DFT results

G₀W₀@r²SCAN gives Zn3SnO2F6 (P2/m) a calculated G₀W₀ quasiparticle band gap of 5.71 eV.